| Formula | Space group | Case | Method | Result |
|---|---|---|---|---|
| Ca4N4OU | I4/m, no. 87 | - | r2SCAN | wavenumber of the lowest optical phonon at the Γ point 166 cm-1; highest zone-centre vibrational wavenumber excluding the longitudinal-optical (LO) shift 655 cm-1 |
| Cl2H8N4Zn | C2/m, no. 12 | - | r²SCAN+rVV10 | bulk elastic modulus 33 GPa |
| Gd3NSe3(001) surface | Pnma, no. 62 | - | r²SCAN+rVV10 | surface energy per unit area 0.61 J m⁻² |
| LiCaCuSnS4 | I-4 | face: (0 0 1) | r²SCAN+rVV10 | average surface energy of the equilibrium crystal shape 0.54 J m⁻²; equilibrium morphology flatness 1.29; crystal elongation from the Wulff construction 1; sphericity of the Wulff shape 0.90; ΔE_f (5 nm particle) -1.010 eV atom⁻¹; {001} Wulff area fraction 15 % |
| ordered In0.25Ga1.75O3(110) surface | P-1, no. 2 | - | the study of adsorption in HSE06+D4 (starting from r²SCAN's structures) | OH adsorption energy (HSE06+D4) 2.32 eV |
| Al2GaIr4RbSi | P4/nmm, no. 129 | - | r2SCAN | formation energy from the elements -0.67 eV atom⁻¹ |
| As8Ga32NP23 | P-42m, no. 111 | - | r²SCANh | formation energy from the elements -0.51 eV atom⁻¹ |
| O4Ru | C2/c, no. 15 | - | r²SCAN+U | shear modulus G 7 GPa; tensile modulus 17 GPa |
| Be4HfO7Pb | F-43m, no. 216 | - | r2SCAN | volume per atom 9.4 A^3/atom |
| AgLaO2 | R-3m, no. 166 | - | r2SCAN | net spin moment 0.00 μ_B/atom |
| B5CdLaO10 | P21/c, no. 14 | - | r2SCAN | bulk elastic modulus 149 GPa |
| As2CaNi | Cmcm, no. 63 | - | r2SCAN | volumetric mass density 5.52 g/cc; energy relative to competing phases 38 meV atom⁻¹; cohesive energy E_c 3.88 eV atom⁻¹; electronic density of states at the Fermi level N(E_F) 0.36 per eV per atom |